Calculated properties

Crystal	Case	Theory	Remark	Result
clean (100) surface of TiN	reaction [I]* + Ru(EtCp)2 → EtCp* + [I]Ru(EtCp) (Ru(EtCp)2 = bis(ethylcyclopentadienyl)ruthenium) at a full inhibitor layer of iodoethane (bound by EtI → C2H5* + I*; 1.7 per nm²), in-plane cell area 1.78 nm², pressure of the gas 10 Pa	transition-state theory on rev-vdW-DF2//r2SCAN+rVV10	not checked against measurements; no saddle was found; the products lie above the transition state; with estimated vibrations	log10 of the probability of reaction per gas-surface collision at 250 °C -20.3
model SiOCH: methylated a-SiO2, 2.8 Si-CH3 nm⁻², 1.4 OH nm⁻²	reaction O-H* + Cu(hfac)2 → O-Cu(hfac)* + Hhfac (Cu(hfac)2 = bis(hexafluoroacetylacetonato)copper) at a full inhibitor layer of (dimethylamino)trimethylsilane (bound by SiMe3(NMe2) + H* → SiC3H9* + C2H7N; 0.7 per nm²), in-plane cell area 1.45 nm², pressure of the gas 10 Pa	transition-state theory on r2SCAN+rVV10	not checked against measurements; no saddle was found; one patch of a glass that a learned potential made; the products lie above the transition state; the slab may have a lower form; with estimated vibrations	log10 of the probability of reaction per gas-surface collision at 250 °C -11.5
clean Mo(110)	reaction MoO2Cl2 → MoO2Cl* + Cl* at a full inhibitor layer of phenylphosphonic acid (bound by PhPO3H2 → PC6H6O3* + ½ H2; 2.0 per nm²), less one molecule per cell,, in-plane cell area 1.54 nm², pressure of the gas 10 Pa	transition-state theory on optB88-vdW//r2SCAN+rVV10	not checked against measurements; an upper limit; with estimated vibrations	log10 of the probability of reaction per gas-surface collision at 400 °C 0.0
amorphous HfO2 with 6.7 OH/nm²	reaction O-H* + MoCl5 → O-MoCl4* + HCl at a full inhibitor layer of acetylacetone (enol) (bound by Hacac + OH* → C5H7O2* + H2O; 3.3 per nm²), in-plane cell area 1.19 nm², pressure of the gas 10 Pa	transition-state theory on optB88-vdW//r2SCAN+rVV10	not checked against measurements; from a constrained structure, not a true saddle; one patch of a glass that a learned potential made; with estimated vibrations	log10 of the probability of reaction per gas-surface collision at 400 °C -6.9
clean Ru(0001)	reaction Mn(EtCp)2 → C14H17Mn* + H* (by C-H scission; Mn(EtCp)2 = bis(ethylcyclopentadienyl)manganese), in-plane cell area 1.01 nm², pressure of the gas 10 Pa	transition-state theory on r2SCAN+rVV10	this method missed its lab check on sticking probabilities; crowded by its periodic images; the gas's spin state is unsure	log10 of the probability of reaction per gas-surface collision at 250 °C 0.0
model native oxide of Mo: a-MoO3, 4.1 OH nm⁻²	reaction O-[C6H11]* + Hf(NMe2)4 → O-Hf(NMe2)3* + [C6H11]NMe2 (Hf(NMe2)4 = tetrakis(dimethylamido)hafnium) at a full inhibitor layer of 3-hexyne (bound by hexyne + H* → C6H11*; 2.7 per nm²), in-plane cell area 1.46 nm², pressure of the gas 10 Pa	transition-state theory on rev-vdW-DF2//r2SCAN+rVV10	not checked against measurements; a higher saddle may lie on the way; a structure isn't fully relaxed; from a constrained structure, not a true saddle; its electronic state is in doubt; one patch of a glass that a learned potential made; other bonds change too; the true top may be higher; with estimated vibrations	log10 of the probability of reaction per gas-surface collision at 250 °C 0.0
clean W(110)	reaction WF6 → WF5* + F* at a full inhibitor layer of butanethiol (bound by BuSH → C4H9S* + ½ H2; 6.1 per nm²), in-plane cell area 1.48 nm², pressure of the gas 10 Pa	transition-state theory on rev-vdW-DF2//r2SCAN+rVV10	not checked against measurements; from a constrained structure, not a true saddle; its electronic state is in doubt; the inhibitors move aside, over an unknown barrier; the top may be a constrained point on the way into the layer; with estimated vibrations	log10 of the probability of reaction per gas-surface collision at 400 °C -23.8
amorphous Al2O3 with 7.2 OH per nm²	reaction O-H* + Si(nPr)Cl3 → O-Si(nPr)Cl2* + HCl (Si(nPr)Cl3 = trichloro(propyl)silane), 1.11 nm² cell, gas at 10 Pa	transition-state theory on rev-vdW-DF2//r2SCAN+rVV10	this method missed its lab check on sticking probabilities; a lower path may exist; an adduct forms first, over the path's highest saddle; one patch of a glass that a learned potential made; other bonds change too; the slab has a lower form	log10 of the probability of reaction per gas-surface collision at 250 °C -3.0